First-principles data

CCSD(T)//ωB97X-D3(BJ) run on gas-phase dissociative ionization e⁻ + GaMe2(SiMe3) → GaMe(SiMe3)⁺ + CH3 + 2 e⁻ (remark: not checked against measurements) finished: thermochemical threshold energy at 0 K = 8.65 eV
CCSD(T)//ωB97X-D3(BJ) run on gas-phase dissociative ionization e⁻ + Ta(NEt)Br3 → Ta(NEt)Br2 + Br⁺ + 2 e⁻ (remark: not checked against measurements) finished: thermochemical threshold energy at 0 K = 15.88 eV
PBE0-D3(BJ)//ωB97X-D3(BJ) run on gas-phase dissociative ionization e⁻ + Mg(SiMe3)Cl → MgCl + SiMe3⁺ + 2 e⁻ (remark: not checked against measurements) finished: thermochemical threshold energy at 0 K = 8.55 eV
ωB97M-V//ωB97X-D3(BJ) run on the gas-phase dissociative electron attachment e⁻ + FeCpMe(CO)2 → FeMe(CO)2 + Cp⁻ (remark: not checked against measurements; the double hybrid and the other functionals disagree; a ground state's spin is unsure) finished: thermochemical threshold energy at 0 K = 1.65 eV
B2GP-PLYP-D3(BJ)//ωB97X-D3(BJ) run on the gas-phase dissociative electron attachment e⁻ + Sc(NHMe)3 → Sc(NHMe)2⁻ + NHMe (remark: not checked against measurements) finished: thermochemical threshold energy at 0 K = 3.40 eV
B2GP-PLYP-D3(BJ)//ωB97X-D3(BJ) run on gas-phase dissociative electron attachment e⁻ + TeMe(NiPr2) → TeMe + NiPr2⁻ (remark: not checked against measurements) finished: thermochemical threshold energy at 0 K = 0.98 eV
PBE0-D3(BJ)//ωB97X-D3(BJ) run on gas-phase dissociative electron attachment e⁻ + Zr(OMe)4(NHMe2) → Zr(OMe)4⁻ + HNMe2 (remark: not checked against measurements) finished: thermochemical threshold energy at 0 K = 1.14 eV
r²SCAN-D4//ωB97X-D3(BJ) run on gas-phase dissociative ionization e⁻ + AsCl2(hmds) → AsCl(hmds)⁺ + Cl + 2 e⁻, hmds: bis(trimethylsilyl)amido (remark: not checked against measurements) finished: thermochemical threshold energy at 0 K = 9.91 eV
ωB97M-V//ωB97X-D3(BJ) run on the gas-phase dissociative ionization e⁻ + Se(NH2)(OtBu) → Se(NH2)⁺ + OtBu + 2 e⁻ (remark: not checked against measurements; spin-contaminated) finished: thermochemical threshold energy at 0 K = 10.79 eV
CCSD(T)//ωB97X-D3(BJ) run on electron-impact dissociative attachment of TiCl4(NH3) gas forming TiCl3(NH3) and Cl⁻ (remark: not checked against measurements; some of this molecule's thresholds have a large triples correction) finished: thermochemical threshold energy at 0 K = -0.20 eV
B2GP-PLYP-D3(BJ)//ωB97X-D3(BJ) run on gas-phase dissociative ionization e⁻ + SeMe(NHtBu) → Se(NHtBu) + CH3⁺ + 2 e⁻ (remark: not checked against measurements) finished: thermochemical threshold energy at 0 K = 11.95 eV
PBE0-D3(BJ)//ωB97X-D3(BJ) run on gas-phase dissociative ionization e⁻ + Te(NH2)(OtBu) → Te(NH2) + OtBu⁺ (rearranged) + 2 e⁻ (remark: not checked against measurements) finished: thermochemical threshold energy at 0 K = 8.17 eV
CCSD(T)//ωB97X-D3(BJ) run on gas-phase dissociative electron attachment e⁻ + ZrCpBr2 → ZrBr2 + Cp⁻ (remark: not checked against measurements) finished: thermochemical threshold energy at 0 K = 3.13 eV
PBE0-D3(BJ)//ωB97X-D3(BJ) run on the gas-phase dissociative ionization e⁻ + WCl5(OSiMe3) → WCl5⁺ + OSiMe3 + 2 e⁻ (remark: not checked against measurements) finished: thermochemical threshold energy at 0 K = 12.05 eV
ωB97M-V//ωB97X-D3(BJ) run on the gas-phase dissociative ionization e⁻ + GeMe3(dmp) → GeMe3⁺ + dmp + 2 e⁻, dmp: 3-dimethylaminopropyl (remark: not checked against measurements) finished: thermochemical threshold energy at 0 K = 9.57 eV
CCSD(T)//ωB97X-D3(BJ) run on electron-impact ion-pair formation from gas-phase ZrCl3(NSi2H6) giving rearranged ZrCl2(NSi2H6)⁺ and Cl⁻ (remark: not checked against measurements) finished: thermochemical threshold energy at 0 K = 7.90 eV